Computed values

r2SCAN with HSE06 band edges predicts that a native O interstitial in brownmillerite-type dicalcium aluminate (remark: further charges may be stable) has a number of unpaired electrons in the 0 charge state of 0.00, a number of unpaired electrons in the -1 charge state of 1 and a number of unpaired electrons in the -2 charge state of 0.00.

r2SCAN predicts that a dilute Cu solute in Co8RhS8 [Fm-3m] (remark: it replaces Co) has a dissolution enthalpy under solute-saturated conditions of 0.48 eV and a volume change of 3.9 Å³ per solute atom.